Calculated properties

CoRh4Ni2Cu (P4mm, tetragonal), with the lattice vectors of CoPt4Ni2Cu
functional: DFT-r2SCAN
average DOS within approximately ±0.2 eV of the Fermi level: 1.012 states/eV per atom
spin polarization near E_F: -55.01 %
largest local magnetic moment (spin contribution): 2.261 μ_B